Compound; Space group; System; Method; Result
MgCd2ZnPo4; I-42m; -; HSE06; theoretical bandgap 0.7 eV
Mg5Ni3Ga2; Cmcm; no spin; r2SCAN; "calculated density 4.36 g cm⁻³; cohesive energy per atom 2.96 eV per atom; density of states at the Fermi energy 0.449 per eV per atom"
Pd2HgTe; Fm-3m; -; r2SCAN+rVV10; bulk modulus 118 GPa
calcite-type FeBO3; -; element: Fe; PBEsol+U+V (U and V by linear response); E_g (PBEsol+U+V) 3.09 eV
NbSiO4; I4_1/amd; -; r2SCAN; bulk modulus 218 GPa
LiBiO2; C2/c; -; r2SCAN; theoretical minimum direct energy gap 2.80 eV
Fe2CoIr; Fm-3m; -; r2SCAN+rVV10; "calculated density 12.00 g cm⁻³; density of states at the Fermi energy 0.637 per eV per atom"
SrMn2AsF3; I-4m2; -; r2SCAN; mean atomic volume 17 Å^3/atom